First-principles data

CdClF in P4/nmm, tetragonal by G₀W₀@r²SCAN -> calculated G₀W₀ bandgap Eg entering the impact ionisation rates 4.69 eV, fast impact ionisation onset E_onset for holes (G₀W₀) 13.6 eV, G_0W_0 lifetime τe at E − E_CBM = 15 eV 1.54 fs